Compound, Space group, System, Theory, Remark, Binding energy (BE) of one additional Hg atom [eV]
tetragonal ordered HgSn₀.₅Si₀.₅P₂, I4̄, native mercury interstitial (Hgᵢ), r2SCAN meta-GGA, with the framework broken, -2.66